First-principles data

We ran dielectric-dependent range-separated hybrid r2SCAN on an adatom of Fe on free-standing monolayer 2H-WS2 and found that its charge state with the lowest formation energy at midgap EF is 1 e, its q_max (stable charge states) is 1 e and its most negative stable charge state is 0.00 e.
When OH on S's site in free-standing monolayer 2H-MoS2 is calculated with HSE06 hybrid DFT, the charge state with the lowest formation energy at midgap EF is 1 e, the q_max (stable charge states) is 1 e and the most negative stable charge state is 0.00 e.
We ran HSE06 hybrid DFT on substitutional defect (NH2)_Se in an unsupported 2H-WSe2 monolayer (remark: a charge is only barely stable) and found that its charge state with the lowest formation energy at midgap EF is 1 e, its q_max (stable charge states) is 1 e and its most negative stable charge state is -1 e.
We ran rev-vdW-DF2 on substitutional vanadium at the Mo site with an adjacent H adatom in free-standing monolayer 2H-MoSe2 and found that its charge state with the lowest formation energy at midgap EF is 0.00 e.